[r²SCAN] triclinic KAgS2O7 (space group P-1): hole effective mass along the a axis = 1.1 mₑ
[r2SCAN+rVV10] orthorhombic TlPbI2Br (space group Cmcm): hole effective mass along the a axis = 0.71 mₑ, hole effective mass along b = 0.74 mₑ, mh* along c = 0.77 mₑ
[r2SCAN+U] CaIrO3-type NaNiF3: mh* along c = 3.1 mₑ, hole effective mass along the a axis = 17 mₑ
[r²SCAN] monoclinic Ag2CoTi2S6 (space group C2/m): hole effective mass along b = 2.2 mₑ, hole effective mass at 16° from the a axis = 4.9 mₑ, hole effective mass at 16° from the normal to the ab plane = 13 mₑ
[r2SCAN+rVV10] monoclinic RbZnIBr2 (space group P21/m): hole effective mass at 4° from the a axis = 2.0 mₑ, hole effective mass along b = 4.3 mₑ, hole effective mass at 4° from the normal to the ab plane = 7.7 mₑ
[r2SCAN+rVV10] monoclinic Ba4RhAsI2 (space group P2/m): hole effective mass along b = 1.2 mₑ, hole eff. mass (16° from c) = 6.2 mₑ, effective hole mass along a direction tilted 16° from the normal to the b–c plane = 9.9 mₑ
[r2SCAN+rVV10] Na4OAt2 (space group I4/mmm): hole effective mass in the ab plane = 4.5 mₑ, mh* along c = 8.0 mₑ
[r²SCAN] BaSr2In2O6 (space group I4/mmm): hole effective mass in the ab plane = 0.63 mₑ
[r²SCAN] orthorhombic CaLaAl3O7 (space group Cmm2): hole effective mass along b = 2.9 mₑ, mh* along c = 3.2 mₑ, hole effective mass along the a axis = 19 mₑ
[r2SCAN+rVV10] C11H12F2N4O3 (space group P21): hole effective mass along b = 3.9 mₑ, hole effective mass along the a axis = 7.6 mₑ
[r2SCAN+rVV10] tetragonal Fr2KNbTe4 (space group I-42m): hole effective mass in the ab plane = 0.99 mₑ, mh* along c = 1.7 mₑ
[r²SCAN] hexagonal K3DySi2O7 (space group P63/mcm): hole effective mass in the ab plane = 1.6 mₑ, mh* along c = 10 mₑ
[r²SCAN] CsAgCdF6 (space group Imma): hole effective mass along b = 1.9 mₑ, mh* along c = 4.5 mₑ, hole effective mass along the a axis = 6.4 mₑ
[r2SCAN+rVV10] Cs2PtI2Br4 (space group I4/mmm): hole effective mass in the ab plane = 1.5 mₑ, mh* along c = 0.78 mₑ
[r²SCAN] monoclinic Lu2MoO6 (space group C2/c): mh* along c = 0.86 mₑ
[r2SCAN+U] rhombohedral Zn2GaV3O8 (space group R-3): hole effective mass in the ab plane = 11 mₑ, mh* along c = 13 mₑ
[r²SCAN] Er5(BO3)2F9 (space group C2/c): mh* along c = 2.4 mₑ, hole effective mass along b = 24 mₑ
[r2SCAN+rVV10] orthorhombic Rb2Pa2Te5 (space group Cmce): hole effective mass along b = 2.4 mₑ, mh* along c = 3.9 mₑ
[r²SCAN] monoclinic Ag5Bi2F12 (space group C2/m): hole eff. mass (11° from [10−1]) = 3.0 mₑ, hole effective mass along b = 4.8 mₑ, hole eff. mass (4° from [101]) = 16 mₑ
[r²SCAN] tetragonal BaLaScO4 (space group I4mm): hole effective mass in the ab plane = 5.2 mₑ, mh* along c = 0.67 mₑ
[r2SCAN+U] monoclinic NaWF6 (space group C2/m): hole effective mass along b = 38 mₑ, hole eff. mass (8° from c) = 38 mₑ
[r2SCAN+U+rVV10] CsK2FeCl5 (space group I4/mcm): hole effective mass in the ab plane = 50 mₑ
[r²SCAN] orthorhombic LiPa2TaO8 (space group Cmmm): hole effective mass along b = 0.75 mₑ, mh* along c = 4.3 mₑ, hole effective mass along the a axis = 18 mₑ
[r2SCAN+U] monoclinic CsCrP2O7 (space group P21/c): hole effective mass along b = 4.8 mₑ, hole effective mass along the a axis = 8.4 mₑ, out-of-plane hole effective mass (⊥ ab) = 14 mₑ
[r2SCAN+rVV10] GeOCl2 (space group Pnna): hole effective mass along the a axis = 7.7 mₑ, hole effective mass along b = 9.2 mₑ, mh* along c = 25 mₑ
[r2SCAN+rVV10] orthorhombic RbAgNpSe3 (space group Cmcm): mh* along c = 1.0 mₑ, hole effective mass along the a axis = 1.1 mₑ
[r2SCAN+rVV10] C5H6ClN3O (space group P21/c): hole effective mass along the a axis = 2.6 mₑ
[r²SCAN] monoclinic BaMnS3 (space group C2/c): hole effective mass along b = 0.81 mₑ, hole effective mass at 12° from the a axis = 1.1 mₑ, hole effective mass at 12° from the normal to the ab plane = 2.9 mₑ
[r2SCAN+rVV10] RbHgAuSe2 (space group P2/c): effective hole mass along a direction tilted 4° from the normal to the b–c plane = 0.53 mₑ, hole effective mass along b = 0.55 mₑ, hole eff. mass (4° from c) = 1.4 mₑ
[r2SCAN+rVV10] orthorhombic BaHgSiS4 (space group Ama2): hole effective mass along b = 0.42 mₑ, mh* along c = 1.2 mₑ, hole effective mass along the a axis = 4.0 mₑ
[r²SCAN] PbFCl-type HoSF: hole effective mass in the ab plane = 0.45 mₑ, mh* along c = 8.1 mₑ
[r2SCAN+rVV10] monoclinic Rb3Ge2Br7 (space group P21/c): hole effective mass at 4° from the a axis = 2.8 mₑ, hole effective mass at 4° from the normal to the ab plane = 3.9 mₑ, hole effective mass along b = 4.1 mₑ